magnesium- and silicon-codoped wurtzite AlN, with 8.33% and 8.33% of cation sites occupied, respectively, (0001) film under +3% biaxial strain, one quasirandom Al40Mg4Si4N48 supercell, lowest of the unconstrained polarization-reversal paths found, 48 f.u. reversed
functional: DFT (r2SCAN)
remark: not checked against measurements
transition-state energy for polarization switching, relative to the initial polar state: 70.2 meV per formula unit

wz-ZnO with a cation-site Ca concentration of 8.33%, biaxially strained (-1%) (0001) film, single Zn44Ca4O48 SQS, coherent polarization reversal through the layered hexagonal phase
functional: DFT (PBEsol)
remark: not checked against measurements
transition-state energy for polarization switching, relative to the initial polar state: 261.5 meV per formula unit
energy of the switched state referenced to the as-built state, dopants staying on the same sites: 0.1 meV per formula unit
½ΔP on switching, c-axis component: 85.9 μC/cm2

lithium- and silicon-codoped wurtzite AlN, with 8.33% and 16.7% of cation sites occupied, respectively, σ = 0, Al36Si8Li4N48 SQS (one configuration), homogeneous P reversal, wurtzite → h-BN-like → inverted wurtzite
functional: HSE06 on r2SCAN+rVV10 geometries
remark: not checked against measurements
transition-state energy for polarization switching, relative to the initial polar state: 255.6 meV per formula unit

polar orthorhombic (Pca21) Hf0.5Zr0.5O2 with Ba on 3.12% of the cation sites and compensating vacancies on 1.56% of the O sites, (001) film at 0% biaxial strain, one quasi-random Zr16Hf15BaO63 cell, lowest unconstrained path found for polarization reversal in 32 formula units
functional: r2SCAN+rVV10
remark: not checked against measurements; the path passes a structure below both polar states
transition-state energy for polarization switching, relative to the initial polar state: 29.4 meV per formula unit

wurtzite ZnO with Na on 8.33% of the cation sites and Sc on 8.33% of the cation sites, stress-free, one quasi-random Zn40Na4Sc4O48 cell, uniform polarization reversal through the layered hexagonal structure
functional: DFT (LDA)
remark: not checked against measurements
transition-state energy for polarization switching, relative to the initial polar state: 60.2 meV per formula unit
energy of the switched state referenced to the as-built state, dopants staying on the same sites: 9.5 meV per formula unit
½ΔP on switching, c-axis component: 78.8 μC/cm2

polar orthorhombic (Pca21) HfO2 with Al on 3.12% of the cation sites, Y on 3.12% of the cation sites and compensating vacancies on 1.56% of the O sites, stress-free, one quasi-random Hf30AlYO63 cell, uniform polarization reversal with oxygen crossing the cation planes, through Pbcm
functional: HSE06 on r2SCAN+rVV10 geometries
remark: not checked against measurements
transition-state energy for polarization switching, relative to the initial polar state: 177.0 meV per formula unit

magnesium- and tin-codoped wurtzite AlN, with 8.33% and 8.33% of cation sites occupied, respectively, zero external stress, single Al40Mg4Sn4N48 SQS cell, lowest-lying free (unconstrained) switching path found, 48-f.u. cell
functional: DFT (PBEsol)
remark: not checked against measurements
transition-state energy for polarization switching, relative to the initial polar state: 84.1 meV per formula unit

O-deficient orthorhombic Pca2_1 ZrO2 with uncompensated vacancies on 3.12% of the O sites, Zr32O62 supercell of a (111) film at 0% biaxial strain, uniform switching path through Pbcm with oxygen crossing the cation planes
functional: r2SCAN+rVV10
remark: not checked against measurements
transition-state energy for polarization switching, relative to the initial polar state: 117.3 meV per formula unit
energy of the switched state referenced to the as-built state, dopants staying on the same sites: 2.0 meV per formula unit
½ΔP on switching, c-axis component: 64.4 μC/cm2
spontaneous polarization along the film normal: 37.7 μC/cm2

polar o-Hf0.5Zr0.5O2 with 6.25% of the cations replaced by Ca and 3.12% of the O sites left vacant as compensation, biaxially strained (+2%) (001) film, single Hf15Zr15Ca2O62 SQS, coherent polarization reversal, O-crossing path through Pbcm (cation planes traversed)
functional: DFT (PBEsol)
remark: not checked against measurements
transition-state energy for polarization switching, relative to the initial polar state: 144.2 meV per formula unit
energy of the switched state referenced to the as-built state, dopants staying on the same sites: 1.1 meV per formula unit
½ΔP on switching, c-axis component: 65.8 μC/cm2

polar orthorhombic (Pca21) HfO2 with Ti on 6.25% of the cation sites, (001) film at +2% biaxial strain, one quasi-random Hf30Ti2O64 cell, uniform polarization reversal with oxygen crossing the cation planes, through Pbcm
functional: DFT (PBEsol)
remark: not checked against measurements
transition-state energy for polarization switching, relative to the initial polar state: 166.4 meV per formula unit
energy of the switched state referenced to the as-built state, dopants staying on the same sites: 0.2 meV per formula unit
½ΔP on switching, c-axis component: 73.7 μC/cm2

beryllium- and silicon-codoped wurtzite AlN, with 8.33% and 8.33% of cation sites occupied, respectively, σ = 0, Al40Be4Si4N48 SQS (one configuration), homogeneous P reversal, wurtzite → h-BN-like → inverted wurtzite
functional: HSE06 on r2SCAN+rVV10 geometries
remark: not checked against measurements
transition-state energy for polarization switching, relative to the initial polar state: 238.1 meV per formula unit

polar orthorhombic ZrO2 (space group Pca2_1) with 3.12% of the cations replaced by Sc and 1.56% of the anions replaced by Cl, unstressed, one Zr31ScO63Cl SQS, uniform polarization inversion, SA-type oxygen displacement across the cation planes, Pbcm structure on the path
functional: r2SCAN+rVV10
remark: not checked against measurements
transition-state energy for polarization switching, relative to the initial polar state: 114.6 meV per formula unit
energy of the switched state referenced to the as-built state, dopants staying on the same sites: 0.0 meV per formula unit
½ΔP on switching, c-axis component: 64.1 μC/cm2

wurtzite AlN with Mg on 25% of the cation sites and Ta on 12.5% of the cation sites, (0001) film at -3% biaxial strain, one quasi-random Al30Mg12Ta6N48 cell, lowest unconstrained path found for polarization reversal in 48 formula units
functional: DFT (PBEsol)
remark: not checked against measurements
transition-state energy for polarization switching, relative to the initial polar state: 72.5 meV per formula unit

polar o-Hf0.5Zr0.5O2 with 12.5% of the cations replaced by La and 3.12% of the O sites left vacant as compensation, biaxially strained (+2%) (111) film, single Hf14Zr14La4O62 SQS, coherent polarization reversal, O-crossing path through Pbcm (cation planes traversed)
functional: r2SCAN+rVV10
remark: not checked against measurements; the polar phase is strongly distorted; includes an atom's hop to another site
transition-state energy for polarization switching, relative to the initial polar state: 182.2 meV per formula unit
energy of the switched state referenced to the as-built state, dopants staying on the same sites: 36.1 meV per formula unit
½ΔP on switching, c-axis component: 78.0 μC/cm2
spontaneous polarization along the film normal: 44.1 μC/cm2

polar o-HfO2 with 6.25% of the cations replaced by In and 1.56% of the O sites left vacant as compensation, (111) film under 0% biaxial strain, one quasirandom Hf30In2O63 supercell, lowest of the unconstrained polarization-reversal paths found, 32 f.u. reversed
functional: HSE06 on r2SCAN+rVV10 geometries
remark: not checked against measurements
transition-state energy for polarization switching, relative to the initial polar state: 53.9 meV per formula unit

polar o-HfO2 with 6.25% of the cations replaced by Ca and 3.12% of the O sites left vacant as compensation, (001) epitaxial film, biaxial strain of +2%, alloy modelled by one Hf30Ca2O62 SQS, spatially uniform switching via a tetragonal structure
functional: DFT (PBEsol)
remark: not checked against measurements
transition-state energy for polarization switching, relative to the initial polar state: 49.1 meV per formula unit
energy of the switched state referenced to the as-built state, dopants staying on the same sites: 29.9 meV per formula unit
½ΔP on switching, c-axis component: 38.7 μC/cm2